Calculated properties

Na4HgP2 (space group R-3m), (11-20) surface, 7.5 Å film by revTPSS -> calculated Eg (direct) 0.680 eV
trigonal CoPtF6 (space group P-31c), Co_i^{0}, relative to the pure elements, supercell of 48 atoms by DFT (r2SCAN) (remark: doubtful) -> formation energy E_f 0.7 eV
tetragonal HfTiAg10 (space group I4/mmm) by hybrid DFT (HSE06) -> volume per atom 18 Å³/atom
monoclinic Ca3TeO6 (space group P2_1/c), P_O (site 2 of 3), 1/24 substitution by DFT (r2SCAN) -> substitutional energy 6.7 eV
monoclinic Ga2Se5 (space group C2/m) by HSE06+D3 -> calculated Eg (direct) 2.353 eV
tetragonal TiPd5Si (space group P4/mmm) by MS2 -> electronic density of states near the Fermi level (within about 0.4 eV) 0.509 states/eV per atom
monoclinic TiSi2C3 (space group Cm) by hybrid DFT (HSE06) -> calculated largest spacing between adjacent energy levels near the Fermi level 2.380 eV, calculated HOMO-LUMO energy gap ΔEHL 2.380 eV
orthorhombic AlVO4 (space group Cmcm) by DFT (r2SCAN) -> calculated density 3.647 g/cm3, average nearest-neighbor distance ⟨dNN⟩ 1.739 Å, a 5.498 Å, b lattice parameter 8.070 Å, lattice parameter c 5.825 Å, mean separation ⟨d⟩ between aluminum and its 6 closest neighbors 1.914 Å
YSI, Br_S in a sheet, 1/12 substitution by hybrid DFT (HSE06) -> calculated largest spacing between adjacent energy levels near the Fermi level 3.383 eV, calculated HOMO-LUMO energy gap ΔEHL 0.000 eV
hexagonal Mo3VSe8 (space group P-6m2), Vac_Se^{0} (site 4 of 4), 36-atom simulation cell by hybrid DFT (HSE06) -> total magnetization of the cell 3.041 Bohr magnetons, largest single-site spin moment (m_max) 1.271 Bohr magnetons
GaB2P3 (space group Imm2), (100) surface, 10.1 Å film by hybrid DFT (HSE06) -> calculated Eg (direct) 1.671 eV
tetragonal La5In3 (101) (space group I4/mcm), d_slab = 8.3 Å by HISS (remark: doubtful: it includes the strain energy of another functional's geometry) -> E_surf 0.9 J/m²
MgCdHg2Te4 (space group R3m), (11-20) surface, 4.6 Å film by DFT (r2SCAN) -> ionization potential 5.5 eV
tetragonal Cs2Rb2OAt2 (space group I4/mmm) by DFT (PBEsol) -> elastic modulus C33 19.75 GPa, elastic modulus C44 1.13 GPa, ν_VRH 0.335
tetragonal Sr5Cu2O8 (space group I4/mmm), V_O^{0}, 45-atom simulation cell by hybrid DFT (HSE06) -> calculated HOMO-LUMO energy gap ΔEHL 1.031 eV, total magnetization of the cell 2 Bohr magnetons, largest single-site spin moment (m_max) 0.628 Bohr magnetons
hexagonal CaMg6Y (space group P-6m2), Y_Mg^{0} (site 1 of 2), relative to the pure elements, supercell of 48 atoms by DFT (PBEsol) -> formation energy E_f 0.4 eV
monoclinic YClBr2 (space group C2/m), nanosheet, 3 ML by HISS -> calculated Eg (direct) 5.785 eV
monoclinic SrMg3Cu (110) (space group P2_1/m), d_slab = 8.1 Å by HISS (remark: doubtful: it includes the strain energy of another functional's geometry) -> E_surf 0.7 J/m²
triclinic CaZrSiGeO7 (space group P1) by DFT (r2SCAN) (remark: doubtful: two programs disagree under PBEsol) -> mean separation ⟨d⟩ between germanium and its 4 closest neighbors 1.754 Å
tetragonal U2O2Te (space group I4/mmm), Te_i^{0}, relative to the pure elements, supercell of 25 atoms by DFT (PBEsol) -> formation energy E_f 1.1 eV
monoclinic GaAlPSb (010) (space group Cm), d_slab = 4.1 Å by DFT (r2SCAN) -> ionization potential 5.6 eV
monoclinic MgGaAlSe2Te2 (space group C2) by PET-MAD-S 1.6 (machine-learned potential) -> GH 18.98 GPa, isotropic Young's modulus in the Voigt–Reuss–Hill (VRH) scheme 47.95 GPa, ν_VRH 0.263, longitudinal wave velocity of the polycrystalline aggregate 3.679 km/s, isotropic aggregate VS 2.085 km/s, elastic-constant Debye temperature TD 224.6 K
B2 TmAu (110), d_slab = 7.5 Å by DFT (PBEsol) -> E_surf 1.0 J/m²
monoclinic MgY2F8 (010) (space group C2/m), d_slab = 10.5 Å by DFT (PBEsol) -> E_surf 0.6 J/m²
LaNiSi2, film with its surfaces parallel to the (11-20) planes, with a thickness of about 8 Å, orientation given in the ordered crystal's own axes by DFT (PBEsol) -> a 5.834 Å, b lattice parameter 6.767 Å, average nearest-neighbor distance ⟨dNN⟩ 2.478 Å, thickness d from the bottommost to the topmost atom 5.943 Å
YB2C (space group Pbam), (010) surface, 3.4 Å film by MS-PBEl -> vacuum work function 2.5 eV
tetragonal InAl5 (space group P4/mmm), Si_Al (site 1 of 3), 1/20 substitution by DFT (PBEsol) (remark: doubtful) -> substitutional energy 0.2 eV
rhombohedral KBiSTe (11-20) (space group R3m), d_slab = 8.6 Å by DFT (PBEsol) -> E_surf 0.3 J/m²
monoclinic Mn2Zr3S8 (space group C2/m) by PBEsol+DMFT -> largest local d moment surviving at long times in the paramagnet 4.746 Bohr magnetons, highest instantaneous on-site magnetic moment of the d electrons 4.774 Bohr magnetons
Cs2BiF6 (space group Fm-3m), (111) surface, 16.1 Å film by HSEsol -> calculated electronic band gap 0.0 eV
rhombohedral Y3N2 (space group R-3m) by GAM (remark: doubtful: it includes the strain energy of another functional's geometry) -> E_form -0.8 eV/atom
tetragonal Ca2PdNi3As4 (space group P-4m2), In_Pd, 1/4 substitution by DFT (PBEsol) -> substitutional energy 1.2 eV